r²SCAN+rVV10 run on tetragonal HfPd₇As₂ (No. 139) finished: volume = 16.2 A^3/atom
r2SCAN run on orthorhombic LaIn₅ (No. 71) finished: K_0 = 51 GPa